Simulation summary

Crystal & Symmetry & Method & Conduction-band effective mass [m_0] \\
\hline
Zn3Cd3SeSTe4 & Cm & r²SCAN & 0.11 \\